Zr2Cu2Ag in P4/mbm by r2SCAN -> average Zr Bader charge 1.56 e, average Cu Bader charge -1.15 e, average Ag Bader charge -0.83 e